Computed values

Within r2SCAN+rVV10, Sn₂AgLaTe₄ [P2/m, no. 10] is found to have a shear modulus of 19.8 GPa, an elastic modulus of 52.2 GPa, a lateral contraction ratio ν of 0.32, a crystallographic density D_x of 6.49 g/cc, a B of 47.7 GPa and a universal elastic anisotropy (A_U) of 1.9.

Within r2SCAN+U, Co₂CuBaF₈ [P-1, no. 2] is found to have a shear modulus of 20.0 GPa, an elastic modulus of 51.9 GPa, a lateral contraction ratio ν of 0.30, a crystallographic density D_x of 4.48 g/cc, a B of 38.0 GPa and a universal elastic anisotropy (A_U) of 1.3.

Within r2SCAN, Cu₃SiS₄ [Pmn2₁, no. 31] is found to have a shear modulus of 33.9 GPa, an elastic modulus of 90.1 GPa, a lateral contraction ratio ν of 0.33, a crystallographic density D_x of 4.14 g/cc, a B of 88.5 GPa and a universal elastic anisotropy (A_U) of 0.39.

Within r2SCAN, GaRhZr [P-62m, no. 189] is found to have a shear modulus of 47.3 GPa, an elastic modulus of 129 GPa, a lateral contraction ratio ν of 0.37, a crystallographic density D_x of 8.65 g/cc, a B of 155 GPa and a universal elastic anisotropy (A_U) of 2.6.

Within r2SCAN, Cr₂SmB₆ [Immm, no. 71] is found to have a shear modulus of 188 GPa, an elastic modulus of 432 GPa, a lateral contraction ratio ν of 0.15, a crystallographic density D_x of 6.28 g/cc, a B of 203 GPa and a universal elastic anisotropy (A_U) of 0.19.

Within r2SCAN, Hf₂PTe [P6₃/mmc, no. 194] is found to have a shear modulus of 62.8 GPa, an elastic modulus of 159 GPa, a lateral contraction ratio ν of 0.27, a crystallographic density D_x of 10.3 g/cc, a B of 113 GPa and a universal elastic anisotropy (A_U) of 0.31.

Bi2OSe2 [P4/nmm] was studied in r2SCAN+rVV10, where its shear modulus equals 24.7 GPa, its elastic modulus equals 65.8 GPa, its lateral contraction ratio ν equals 0.33, its crystallographic density D_x equals 8.24 g/cc, its B equals 60.9 GPa and its universal elastic anisotropy (A_U) equals 4.0.

Within r2SCAN, Ga₅CoZr [P4/mmm, no. 123] is found to have a shear modulus of 64.0 GPa, an elastic modulus of 163 GPa, a lateral contraction ratio ν of 0.27, a crystallographic density D_x of 7.48 g/cc, a B of 119 GPa and a universal elastic anisotropy (A_U) of 0.16.

Within r2SCAN, Sn₃La₄Sr₂O₂ [I4/mmm, no. 139] is found to have a shear modulus of 28.8 GPa, an elastic modulus of 73.3 GPa, a lateral contraction ratio ν of 0.27, a crystallographic density D_x of 5.62 g/cc, a B of 52.8 GPa and a universal elastic anisotropy (A_U) of 0.34.

Sc₄N [C2/c, no. 15] was studied in r2SCAN, where its shear modulus equals 38.3 GPa, its elastic modulus equals 98.4 GPa, its lateral contraction ratio ν equals 0.29, its crystallographic density D_x equals 3.25 g/cc, its B equals 76.7 GPa and its universal elastic anisotropy (A_U) equals 2.5.

ordered Ba₀.₈Ca₀.₂S [R-3m, no. 166] was studied in r2SCAN+rVV10, where its shear modulus equals 27.9 GPa, its elastic modulus equals 70.3 GPa, its lateral contraction ratio ν equals 0.26, its crystallographic density D_x equals 4.08 g/cc, its B equals 48.9 GPa and its universal elastic anisotropy (A_U) equals 0.81.

Within r2SCAN, Pd₁₀LaBa [Pmmm, no. 47] is found to have a shear modulus of 43.1 GPa, an elastic modulus of 116 GPa, a lateral contraction ratio ν of 0.34, a crystallographic density D_x of 9.82 g/cc, a B of 122 GPa and a universal elastic anisotropy (A_U) of 0.15.

NbLaSr₂O₆ [P2₁/c, no. 14] was studied in r2SCAN, where its shear modulus equals 57.8 GPa, its elastic modulus equals 151 GPa, its lateral contraction ratio ν equals 0.31, its crystallographic density D_x equals 5.55 g/cc, its B equals 132 GPa and its universal elastic anisotropy (A_U) equals 0.34.

Within r2SCAN+rVV10, CuC₁₀O₂N₂H₈S₂ [P-1, no. 2] is found to have a shear modulus of 6.3 GPa, an elastic modulus of 16.5 GPa, a lateral contraction ratio ν of 0.31, a crystallographic density D_x of 1.99 g/cc, a B of 13.6 GPa and a universal elastic anisotropy (A_U) of 4.6.

Within r2SCAN, LaSc2O4 [Cmcm] is found to have a shear modulus of 88.0 GPa, an elastic modulus of 225 GPa, a lateral contraction ratio ν of 0.28, a crystallographic density D_x of 5.46 g/cc, a B of 171 GPa and a universal elastic anisotropy (A_U) of 0.10.

Ca2CrNb2O8 [P-1] was studied in r2SCAN+U, where its shear modulus equals 39.5 GPa, its elastic modulus equals 104 GPa, its lateral contraction ratio ν equals 0.32, its crystallographic density D_x equals 4.51 g/cc, its B equals 82.6 GPa and its universal elastic anisotropy (A_U) equals 2.4.

Within r2SCAN, Ga₂Sr₃O₆ [I4/mmm, no. 139] is found to have a shear modulus of 61.3 GPa, an elastic modulus of 158 GPa, a lateral contraction ratio ν of 0.29, a crystallographic density D_x of 5.53 g/cc, a B of 126 GPa and a universal elastic anisotropy (A_U) of 1.6.

Within r2SCAN, V₄SrK₂O₁₂ [P4/nbm, no. 125] is found to have a shear modulus of 24.4 GPa, an elastic modulus of 61.6 GPa, a lateral contraction ratio ν of 0.26, a crystallographic density D_x of 2.94 g/cc, a B of 43.2 GPa and a universal elastic anisotropy (A_U) of 0.06.

Within r2SCAN, Sn₂ZnPtBa [P4/nmm, no. 129] is found to have a shear modulus of 29.3 GPa, an elastic modulus of 76.9 GPa, a lateral contraction ratio ν of 0.31, a crystallographic density D_x of 8.49 g/cc, a B of 68.4 GPa and a universal elastic anisotropy (A_U) of 0.15.

Experiment gives CuI (F-43m) a density of 5.62 g/cm³ (288 to 298 K) and a bulk modulus of 35.5 GPa. Within r2SCAN+rVV10, wurtzite copper monoiodide [P6₃mc, no. 186] is found to have a shear modulus of 15.5 GPa, an elastic modulus of 41.9 GPa, a lateral contraction ratio ν of 0.35, a crystallographic density D_x of 5.92 g/cc, a B of 47.2 GPa and a universal elastic anisotropy (A_U) of 0.35.

Pt2B [Fddd] was studied in r2SCAN, where its shear modulus equals 54.7 GPa, its elastic modulus equals 153 GPa, its lateral contraction ratio ν equals 0.40, its crystallographic density D_x equals 16.9 g/cc, its B equals 241 GPa and its universal elastic anisotropy (A_U) equals 7.2.

Al₃Dy₂Ge₄ [Cmce, no. 64] was studied in r2SCAN, where its shear modulus equals 42.7 GPa, its elastic modulus equals 109 GPa, its lateral contraction ratio ν equals 0.28, its crystallographic density D_x equals 6.73 g/cc, its B equals 81.9 GPa and its universal elastic anisotropy (A_U) equals 0.63.

MnMg₁₄CaO₁₆ [P4/mmm, no. 123] was studied in r2SCAN+U, where its shear modulus equals 122 GPa, its elastic modulus equals 292 GPa, its lateral contraction ratio ν equals 0.20, its crystallographic density D_x equals 3.68 g/cc, its B equals 161 GPa and its universal elastic anisotropy (A_U) equals 0.13.

Within r2SCAN, Ir₄FeCa₂Si₃ [P-4m2, no. 115] is found to have a shear modulus of 69.3 GPa, an elastic modulus of 182 GPa, a lateral contraction ratio ν of 0.31, a crystallographic density D_x of 9.79 g/cc, a B of 164 GPa and a universal elastic anisotropy (A_U) of 0.11.

Zn₂MgO₃ [Cc, no. 9] was studied in r2SCAN, where its shear modulus equals 43.9 GPa, its elastic modulus equals 119 GPa, its lateral contraction ratio ν equals 0.36, its crystallographic density D_x equals 4.76 g/cc, its B equals 141 GPa and its universal elastic anisotropy (A_U) equals 2.2.

Mn4CrS8 [R-3m] was studied in r2SCAN, where its shear modulus equals 38.4 GPa, its elastic modulus equals 95.0 GPa, its lateral contraction ratio ν equals 0.24, its crystallographic density D_x equals 3.67 g/cc, its B equals 59.2 GPa and its universal elastic anisotropy (A_U) equals 0.10.

CsHSeO4 [P21/c] was studied in r2SCAN, where its shear modulus equals 8.0 GPa, its elastic modulus equals 20.5 GPa, its lateral contraction ratio ν equals 0.29, its crystallographic density D_x equals 3.72 g/cc, its B equals 15.5 GPa and its universal elastic anisotropy (A_U) equals 0.87.

Within r2SCAN, AlZn₃Ag [Cm, no. 8] is found to have a shear modulus of 27.4 GPa, an elastic modulus of 74.9 GPa, a lateral contraction ratio ν of 0.37, a crystallographic density D_x of 7.25 g/cc, a B of 93.0 GPa and a universal elastic anisotropy (A_U) of 0.61.

Ga₂AuPdCa [P4/nmm, no. 129] was studied in r2SCAN, where its shear modulus equals 26.8 GPa, its elastic modulus equals 73.1 GPa, its lateral contraction ratio ν equals 0.36, its crystallographic density D_x equals 8.30 g/cc, its B equals 86.1 GPa and its universal elastic anisotropy (A_U) equals 0.66.

Ba₃Si₂B₆O₁₆ [P-1, no. 2] was studied in r2SCAN, where its shear modulus equals 50.6 GPa, its elastic modulus equals 127 GPa, its lateral contraction ratio ν equals 0.26, its crystallographic density D_x equals 4.22 g/cc, its B equals 84.5 GPa and its universal elastic anisotropy (A_U) equals 1.1.

Within r2SCAN, Cu₄Y₃Ge₄ [Immm, no. 71] is found to have a shear modulus of 73.7 GPa, an elastic modulus of 180 GPa, a lateral contraction ratio ν of 0.22, a crystallographic density D_x of 7.00 g/cc, a B of 106 GPa and a universal elastic anisotropy (A_U) of 0.09.

Within r2SCAN, HgCuAgSiS₄ [I-4, no. 82] is found to have a shear modulus of 22.3 GPa, an elastic modulus of 60.6 GPa, a lateral contraction ratio ν of 0.36, a crystallographic density D_x of 5.30 g/cc, a B of 71.5 GPa and a universal elastic anisotropy (A_U) of 0.67.